First-principles data

When the (010) facet of Sn2Nb2O7 (space group C2/m) is calculated with r2SCAN meta-GGA, the ionization potential (IP) is 5.42 eV.
When the (001) facet of CuAl3As2Se2 (space group P-4m2) is calculated with r²SCAN+rVV10, the ionization potential (IP) is 6.01 eV.